HSE06 run on WMo3N6 (space group P63/mcm) finished: theoretical band-gap energy = 0.00 eV